DFT results

At the r2SCAN+rVV10 level, Sn$_{11}$Si [C2] (remark: doubtful: it includes the strain energy of another functional's geometry) shows a mixing energy relative to Si and Sn in the P43212 structure of 33.97 meV per atom.